Simulation summary

## In2BrCl (Pmmn), 2 + 2 superlattice
DFT-PBEsol results
mean Cl–neighbor distance (6 nearest neighbors): 3.153 Å